DFT results

compound & space group & case & functional & remark & result & observed \\
\hline
Co₂Fe₃Mn & P3̄m1 & - & SevenNet-0 (machine-learned potential) & - & elastic stiffness coefficient c44 56.36 GPa; isotropic Poisson ratio (VRH) 0.221; vL (polycrystal) 4.292 km/s; polycrystalline shear wave velocity 2.568 km/s; Debye temperature from elastic constants 382.8 K & - \\
C₂MoTa & P4/mmm & keeping the TaNbC₂ lattice & PET-OMat-S (machine-learned potential) & - & elastic stiffness coefficient c44 122.1 GPa; isotropic Poisson ratio (VRH) 0.261; vL (polycrystal) 6.428 km/s; polycrystalline shear wave velocity 3.655 km/s; Debye temperature from elastic constants 538.7 K & - \\
Nb₈Ni₂SbSi & P422 & - & PET-OMat-S (machine-learned potential) & - & elastic stiffness coefficient c44 84.17 GPa; isotropic Poisson ratio (VRH) 0.317; vL (polycrystal) 5.724 km/s; polycrystalline shear wave velocity 2.961 km/s; Debye temperature from elastic constants 382.9 K & - \\
cubic lutetium dihydride & - & - & r2SCAN meta-GGA & - & elastic stiffness coefficient c44 87.85 GPa; isotropic Poisson ratio (VRH) 0.204; vL (polycrystal) 4.601 km/s; polycrystalline shear wave velocity 2.805 km/s; Debye temperature from elastic constants 421.6 K & Debye temperature = 361 K \\
Al3P2As & P-3m1 & - & PET-OMAD-S (machine-learned potential) & - & elastic stiffness coefficient c44 63.29 GPa; isotropic Poisson ratio (VRH) 0.291; vL (polycrystal) 6.565 km/s; polycrystalline shear wave velocity 3.561 km/s; Debye temperature from elastic constants 463.9 K & - \\
ordered InAs₀.₅Sb₀.₅ & P4̄m2 & - & DFT (PBE) & doubtful & elastic stiffness coefficient c44 27.71 GPa; isotropic Poisson ratio (VRH) 0.289; empirical Vickers hardness estimate 3.190 GPa; vL (polycrystal) 3.624 km/s; polycrystalline shear wave velocity 1.975 km/s; Debye temperature from elastic constants 205.1 K & - \\
CMo₂N₂Nb & P3m1 & - & PET-OMAD-S (machine-learned potential) & - & elastic stiffness coefficient c44 159.1 GPa; isotropic Poisson ratio (VRH) 0.274; vL (polycrystal) 7.858 km/s; polycrystalline shear wave velocity 4.382 km/s; Debye temperature from elastic constants 668.4 K & - \\
Heusler ScPd2In & Fm-3m & - & DFT (PBE) & - & elastic stiffness coefficient c44 60.50 GPa; free-carrier plasma energy averaged over all directions 5.652 eV; directionally averaged resistivity–mean free path product 10.11 10⁻¹⁶ Ω m²; isotropic Poisson ratio (VRH) 0.354; vL (polycrystal) 4.435 km/s; polycrystalline shear wave velocity 2.106 km/s & - \\